Task: estimate the r2SCAN+rVV10 result for the band of the antisymmetric Mo-F stretch of F bonded to Mo (mixed with the skeletal bend at Al bonded to six O; one mode per cell) at the reacting site after the step O-H* + O-MoF5* → (O)2MoF4* + HF (earlier: MoF6 binds at O-H and loses F as HF) on hydroxylated α-Al₂O₃(0001) (15.3 bridging OH/nm²) (1.4 nm² cell) (remark: the product may have lower forms; less sure, as it couples to atoms that were held).
Answer: share of the named motion in the band 51 %

Task: estimate the r2SCAN-D4//ωB97X-D3(BJ) result for the gas-phase DI channel e⁻ + CCl₂Br → 2e⁻ + CCl₂⁺ + Br (remark: not checked against measurements).
Answer: thermochemical threshold energy at 0 K 11.35 eV

Task: estimate the RPBE at r2SCAN's lattice result for Oᵢ in hexagonal gallium(III) nitride (charge 0, Cs symmetry, local vibrational mode: the highest of 3, mainly a stretch of N-O).
Answer: harmonic wavenumber 1005 cm-1

Task: estimate the ωB97X-D3(BJ) result for the reactant-side complex (gas-phase protolysis, InCl₃ + HI → InCl₂I + HCl) (singlet).
Answer: In-Cl distance (bond that the reaction breaks) 2.31 Å, In-Cl Mayer bond order (bond that the reaction breaks) 0.98, H-I distance (bond that the reaction breaks) 1.61 Å, H-I Mayer bond order (bond that the reaction breaks) 0.96, In-I distance (bond that the reaction forms) 2.94 Å and In-I Mayer bond order (bond that the reaction forms) 0.37

Task: estimate the HSE06 on r2SCAN geometries result for an O atom (bonded to 2 In and 1 Zn; to 2 In and 2 Zn without the defect; 1.87 Å from the defect) at interstitial H (charge -1; as a hydroxyl; nearest metals Zn at 2.3 Å, Zn at 2.4 Å, Zn at 2.8 Å, Zn at 2.8 Å and In at 2.8 Å) in amorphous 5:1:6 indium-gallium-zinc oxide (remark: such values missed their lab check; a learned potential made the glass; it may ionize in a larger cell; metals trap two of the electrons, and in HSE06 such forms are almost never as stable as charge +1; includes a lasting rearrangement of the glass; the sign means little, as η is near 1).
Answer: quadrupole coupling C_Q of ¹⁷O -4.22 MHz

Q: What does transition-state theory on rev-vdW-DF2//r2SCAN+rVV10 give for the reaction Ta(NMe2)5 → Ta(NMe2)4* + NMe2* (Ta(NMe2)5 = pentakis(dimethylamido)tantalum) at a full inhibitor layer of acetylacetone (enol) (bound by Hacac → C5H7O2* + ½ H2; 2.7 per nm²), less one molecule per cell, on pristine W(110) (1.48 nm² cell, gas at 10 Pa) (remark: not checked against measurements; a product has no bond to the surface, and might desorb; the product can fall back, so it assumes a further step that takes 1 s; with estimated vibrations)?
A: The log10 of the net rate per site in s⁻¹, ignoring competing reactions (150 °C) is -11.9, the log10 of the net rate per site in s⁻¹, ignoring competing reactions (250 °C) is -11.0 and the log10 of the net rate per site in s⁻¹, ignoring competing reactions (350 °C) is -11.6.

Q: What does r²SCAN give for substitutional N at the O site in a-InGaZnO with In:Ga:Zn = 1:1:4 (charge 0, with N bonded to Ga at 1.88 Å, Zn at 1.96 Å, In at 2.09 Å) (remark: a learned potential made the glass)?
A: The Bader charge of that N is -1.13 e.

Q: What does B2GP-PLYP-D3(BJ)//ωB97X-D3(BJ) give for the gas-phase DI channel e⁻ + BH₂(PH₃) → 2e⁻ + BH(PH₃)⁺ + H (remark: not checked against measurements)?
A: The thermochemical threshold energy at 0 K is 11.05 eV.